{"compound": "rhombohedral PtRh (10-10)", "space_group": "R-3m", "system": "6.3 Å film", "method": "DFT (PBEsol)", "E_surf [J m-2]": 2.4}
{"compound": "PdNiSi", "space_group": "P3m1", "system": "(11-20) surface, 4.0 Å film", "method": "r2SCAN meta-GGA", "remark": "doubtful: it includes the strain energy of another functional's geometry", "E_surf [J m-2]": 1.5}
{"compound": "trigonal AgGaO2 (silver gallate)", "space_group": "P3m1", "system": "(11-20) slab, 4.6 Å film", "method": "MACE-MPA-0 (machine-learned potential)", "E_surf [J m-2]": 0.1}
{"compound": "monoclinic Au2Pt3Ag (100)", "space_group": "C2", "system": "4.6 Å film", "method": "EAM (force field)", "E_surf [J m-2]": 1.3}
{"compound": "D022-TiGa3", "space_group": "I4/mmm", "system": "(100) surface, 3.7 Å film", "method": "SevenNet-l3i5 (machine-learned potential)", "E_surf [J m-2]": 1.2}
{"compound": "orthorhombic YbSi (001)", "space_group": "Cmcm", "system": "11.5 Å film", "method": "r2SCAN meta-GGA", "E_surf [J m-2]": 0.9}
{"compound": "orthorhombic W3Nb (010)", "space_group": "Cmmm", "system": "9.0 Å film", "method": "DFT (PBEsol)", "E_surf [J m-2]": 3.3}
{"compound": "cubic zinc telluride (110)", "system": "13.1 Å film", "measured": "surface energy = 0.56 J/m² ((110) face, fracture energy, fracture experiments)", "method": "PBE+D3", "remark": "doubtful: it includes the strain energy of another functional's geometry", "E_surf [J m-2]": 0.4}
{"compound": "hcp elemental cadmium (10-11)", "system": "14.3 Å film", "measured": "Cd (phase not stated): mean surface energy = 0.67 J/m² (573 K)", "method": "DFT (PBEsol)", "remark": "doubtful: it includes the strain energy of another functional's geometry", "E_surf [J m-2]": 0.5}
{"compound": "white tin (elemental tin)", "system": "(100) slab, 5.9 Å film", "measured": "Sn (I41/amd): mean surface energy = 0.673 J/m² (at melting point, in vacuum, zero creep)", "method": "DFT (PBE)", "E_surf [J m-2]": 0.3}
{"compound": "face-centered cubic metallic silver (001)", "system": "6.1 Å film", "measured": "Ag (Fm-3m): mean surface energy = 1.1 J/m² (at the melting point)", "method": "SevenNet-0 (machine-learned potential)", "E_surf [J m-2]": 0.9}
{"compound": "β-MoSi2", "space_group": "P6222", "system": "(11-20) surface, 3.8 Å film", "method": "DFT (PBEsol)", "E_surf [J m-2]": 2.4}
{"compound": "orthorhombic PdTiSi2 (100)", "space_group": "Pmn21", "system": "3.9 Å film", "method": "PET-MAD-S 1.6 (machine-learned potential)", "E_surf [J m-2]": 1.4}
{"compound": "hexagonal ordered Ta0.5Nb0.5C (11-20)", "space_group": "P-6m2", "system": "11.0 Å film", "method": "DFT (PBEsol)", "remark": "doubtful: it includes the strain energy of another functional's geometry", "E_surf [J m-2]": 2.5}
{"compound": "orthorhombic PbSnGe2 (100)", "space_group": "Pmn21", "system": "4.4 Å film", "method": "DFT (PBEsol)", "E_surf [J m-2]": 0.6}
{"compound": "In2Ga2AlP5", "space_group": "R3m", "system": "(11-20) surface, 4.0 Å film", "method": "MACE-MPA-0 (machine-learned potential)", "E_surf [J m-2]": 0.6}